Computed values

| Compound | Space group | System | Theory | Ionization potential [eV] |
|---|---|---|---|---|
| orthorhombic lanthanum indate(001) slab | #62 | 11.5 Å film | PBE | 5.48 |
| SnSb2Te4 | #166 | isolated sheet, 1 layer | r2SCAN+rVV10 | 4.95 |
| carbon (C) | #148 | (10-11) surface plane, 10.2 Å film, hydrogen-capped | HSE06@PBE | 4.65 |
| In6PN5 | P31m | (10-10) surface, 5.5 Å film | PBEsol | 5.16 |
| beta-silicon nitride(0001) slab | - | 7.3 Å film | PBE+D3(BJ) | 5.72 |
| KNaI2 | R-3m | (11-20) surface, 4.7 Å film | PW91 | 5.38 |
| ordered Ga0.75Al0.25N(010) slab | #8 | 6.3 Å film | PBEsol | 5.94 |
| Sn2Sb2Se5 | Cm | (010) surface, 5.9 Å film | HSEsol | 5.37 |